* Al(tBu)3 adsorbed on α-cristobalite SiO2(101) with 4.9 single silanols per nm², 0.61 intact molecules per nm²: ωB97M-V//r²SCAN+rVV10 (remark: the same calculation in r2SCAN+rVV10 missed its lab check) adsorption energy E_ads (negative = exothermic) -1.59 eV